First-principles data

According to DFT (r2SCAN), SbAuPdSn (P3m1) has a min. optical phonon freq. at Γ (imag. as negative) of 61.95 cm-1.